H/Si(100)-(2×1) (1 ML, one H per dimer atom), C atom (in C5H7NiO2; bonded to O and 2 C; one of 2 alike) of the adsorbed product of the step Si-H* + Ni(acac)2 → Si-Ni(acac)* + Hacac, adsorbed at a surface density of 0.85 × 10¹⁴ per cm² by r2SCAN on r2SCAN+rVV10 geometries (remark: the product may have lower forms) → ground-state partial charge on C from Bader analysis 0.73 e, range (max − min) of C 1s shifts over like atoms in the initial-state approximation 0.05 eV
β-Si3N4(10-10) slab terminated by 4.5 NH2 and 4.5 NH per square nanometer of surface, C atom (in C5H7O2, which has no bond to the surface; bonded to 3 H and C; one of 2 alike) of reacted acetylacetone (enol) (split into C5H7O2 (with no bond to the surface) and H (on N)), adsorbed at a surface density of 0.76 × 10¹⁴ per cm² by r2SCAN on r2SCAN+rVV10 geometries (remark: other products may be lower) → ground-state partial charge on C from Bader analysis -0.05 e, QTAIM charge of C in the presence of the core hole, including the hole's charge -1.14 e, screening electrons gained by the adsorbate with the core hole (Bader count, which overstates charge transfer) 0.08, range (max − min) of C 1s shifts over like atoms in the initial-state approximation 0.07 eV
bare W(110), C atom (bonded to O and W; one of 3 alike) of intact adsorbed W(CO)6, coverage 0.88 per nm² by r2SCAN on r2SCAN+rVV10 geometries (remark: partly dissociated, with a bond stretched by over 18%; at best metastable, as a reacted form is lower) → ground-state partial charge on C from Bader analysis 0.90 e, QTAIM charge of C in the presence of the core hole, including the hole's charge 0.25 e, screening electrons gained by the adsorbate with the core hole (Bader count, which overstates charge transfer) 0.93, range (max − min) of C 1s shifts over like atoms in the initial-state approximation 0.23 eV
4H-carborundum (P63mc, hexagonal), Pd at the Si position, 4H polytype, +2 charge state, Si site with 4 C neighbors at 1.89–1.90 Å by r2SCAN → C Bader charge averaged over 4 atoms located 2.0 Å from the center of the defect -1.99 e, Si Bader charge averaged over 11 atoms located 3.1 Å from the center of the defect 2.73 e, Bader effective charge of an individual C atom at a distance of 4.8 Å from the defect center -2.68 e